Computed values

r²SCAN run on SrLaAlTiO6 (Pmmm), (011) surface finished: surface energy = 1.38 J/m2